When vanadium incorporated on the Sn sublattice in rutile SnO2 (charge state +1) is calculated with DFT (r2SCAN), the off-centre shift of vanadium relative to the lattice site is 0.00 Å.